Computed values

Task: estimate the DFT (PBEsol) result for Au3 I1 P1 Rb1 (#156).
Answer: atomic volume 31.0 Å³/atom

Q: What does DFT (PBE) give for BaCaTi2O6 (P4/mmm) (-2% uniaxial strain along [001])?
A: The atomic volume is 12.2 Å³/atom.

Task: estimate the DFT (PBE) result for Ca2 H6 Pb1 (#164).
Answer: atomic volume 14.0 Å³/atom

Task: estimate the PET-MAD-S 1.6 (machine-learned potential) result for Au1 Cu1 Sn2 (#164) (-3% axial strain in the [1-100] direction).
Answer: atomic volume 20.5 Å³/atom

Q: What does DFT (PBE) give for Ag1 Ba2 Sb1 (#225) (under biaxial strain of +1% in the (110) plane)?
A: The atomic volume is 36.9 Å³/atom.

Q: What does PBE+D3 give for Ag1 Bi1 O2 (#26) (under biaxial strain of -1% in the (001) plane)?
A: The atomic volume is 16.2 Å³/atom.

Task: estimate the DFT (PBEsol) result for Bi1 Na6 P1 (#166) (under biaxial strain of +2.4% in the (0001) plane).
Answer: atomic volume 25.3 Å³/atom

Task: estimate the SevenNet-l3i5 (machine-learned potential) result for Fe1 Mg1 O3 (#148) (under biaxial strain of -1% in the (0001) plane).
Answer: atomic volume 10.3 Å³/atom